At the HSE06 hybrid DFT level, an Al_Ge center in rhombohedral germanium monotelluride (Δμ_i = 0 for all elements, relative to the elemental phases) (remark: not checked against measurements) shows a formation energy (E_F = E_g/2) of -0.17 eV, a ground-state defect charge for E_F − E_V = E_g/2 of 0.00 e, a formation energy at the VBM for charge state +1 of -0.41 eV, a formation energy at the VBM for charge state 0 of -0.17 eV and a formation energy at the VBM for charge state -1 of 0.21 eV.
At the HSE06 hybrid DFT level, a Cr_C center in 3C-silicon carbide (space group F4̄3m) (Δμ_i = 0 for all elements, relative to the elemental phases) (remark: a hybrid suits this metal reservoir poorly; not checked against measurements) shows a formation energy (E_F = E_g/2) of 5.79 eV, a ground-state defect charge for E_F − E_V = E_g/2 of 1 e, a formation energy at the VBM for charge state +3 of 3.79 eV, a formation energy at the VBM for charge state +2 of 4.05 eV, a formation energy at the VBM for charge state +1 of 4.68 eV and a formation energy at the VBM for charge state 0 of 6.86 eV.
According to rev-vdW-DF2 with HSE06 band edges, an Auᵢ center in B-tantalum(V) oxide (Δμ_i = 0 for all elements, relative to the elemental phases) (remark: a lower state may be missing; not checked against measurements) has a formation energy (E_F = E_g/2) of 2.92 eV and a ground-state defect charge for E_F − E_V = E_g/2 of 1 e.
According to HSE06 hybrid DFT, an Ag_Ga center in GaN (gallium(III) nitride) (Δμ_i = 0 for all elements, relative to the elemental phases) (remark: not checked against measurements) has a formation energy (E_F = E_g/2) of 6.21 eV, a ground-state defect charge for E_F − E_V = E_g/2 of -1 e, a formation energy at the VBM for charge state +1 of 5.90 eV, a formation energy at the VBM for charge state 0 of 6.59 eV, a formation energy at the VBM for charge state -1 of 7.82 eV and a formation energy at the VBM for charge state -2 of 9.65 eV.
At the rev-vdW-DF2 with HSE06 band edges level, Si on O's site in ZnInGaO4 (space group R3m) (on the 3a site with 1 Zn + 3 In neighbours at a mean 2.13 Å, with the pure elements as reservoirs) (remark: a lower state may be missing; an unsure finite-size correction; not checked against measurements) shows a formation energy (E_F = E_g/2) of 0.19 eV and a ground-state defect charge for E_F − E_V = E_g/2 of 4 e.
At the HSE06 hybrid DFT level, K on Zr's site in monoclinic ZrO2 (space group P21/c) (with the pure elements as reservoirs) (remark: a hybrid suits this metal reservoir poorly; not checked against measurements) shows a formation energy (E_F = E_g/2) of 9.52 eV, a ground-state defect charge for E_F − E_V = E_g/2 of -3 e, a formation energy at the VBM for charge state +1 of 11.98 eV, a formation energy at the VBM for charge state 0 of 12.63 eV, a formation energy at the VBM for charge state -1 of 14.00 eV and a formation energy at the VBM for charge state -3 of 17.42 eV.
According to r²SCAN with HSE06 band edges, a Rh_Ga center in CuAu-ordered GaAlAs₂ (space group P4̄m2) (ordered alloy, chemical potentials referenced to the elemental phases) (remark: not checked against measurements) has a formation energy (E_F = E_g/2) of 2.11 eV and a ground-state defect charge for E_F − E_V = E_g/2 of 0.00 e.
At the HSE06 hybrid DFT level, a Bᵢ center in zinc-blende cadmium(II) sulfide (space group F4̄3m) (Δμ_i = 0 for all elements, relative to the elemental phases) (remark: a lower state may be missing; not checked against measurements) shows a formation energy (E_F = E_g/2) of 1.83 eV, a ground-state defect charge for E_F − E_V = E_g/2 of 3 e, a formation energy at the VBM for charge state +3 of -1.33 eV and a formation energy at the VBM for charge state +1 of 1.83 eV.
At the r²SCAN with HSE06 band edges level, a Znᵢ center in rhombohedral LN (space group R3c) (Δμ_i = 0 for all elements, relative to the elemental phases) (remark: a lower state may be missing; the guest may have taken a host atom's site; not checked against measurements) shows a formation energy (E_F = E_g/2) of -1.50 eV and a ground-state defect charge for E_F − E_V = E_g/2 of 2 e.
According to rev-vdW-DF2 with HSE06 band edges, Sb on S's site in 2H-MoS2 (space group P63/mmc) (with the pure elements as reservoirs) (remark: not converged with the cell's size; not checked against measurements) has a formation energy (E_F = E_g/2) of 1.90 eV and a ground-state defect charge for E_F − E_V = E_g/2 of -1 e.
At the HSE06 hybrid DFT level, a Znᵢ center in AlSb (aluminum antimonide) (Δμ_i = 0 for all elements, relative to the elemental phases) (remark: a lower state may be missing; not checked against measurements) shows a formation energy (E_F = E_g/2) of 1.69 eV, a ground-state defect charge for E_F − E_V = E_g/2 of 0.00 e, a formation energy at the VBM for charge state +2 of 0.90 eV, a formation energy at the VBM for charge state +1 of 1.07 eV and a formation energy at the VBM for charge state 0 of 1.69 eV.
According to rev-vdW-DF2 with HSE06 band edges, a Crᵢ center in h-boron nitride (space group P6₃/mmc) (Δμ_i = 0 for all elements, relative to the elemental phases) (remark: a lower state may be missing; not checked against measurements) has a formation energy (E_F = E_g/2) of 4.11 eV and a ground-state defect charge for E_F − E_V = E_g/2 of 1 e.